Computed values

bare (0001) face of ruthenium, reaction SiMe2(NMe2)2 → C6H17N2Si* + H* (by C-H scission; SiMe2(NMe2)2 = bis(dimethylamino)dimethylsilane), 1.01 nm² cell by r²SCAN+rVV10 → Bader charge of the reacting Ru atom at the transition state 0.04 e, Bader charge of the reacting C atom at the transition state -0.98 e, Bader charge of the reacting H atom at the transition state -0.01 e